Simulation summary

monoclinic zirconium(IV) oxide, fluorine–yttrium defect pair (FO–YZr), charge +1, spin 1/2, on the O site with 3 Zr at a mean 2.09 Å, about C1 symmetry, nucleus: Zr with 7 O at 2.07 to 2.19 Å, 2.16 Å from the atom with the most spin by r2SCAN on HSE06 geometries -> CQ(⁹¹Zr) -18.4 MHz, integrated spin magnetization in the atom's Voronoi volume -0.019 electrons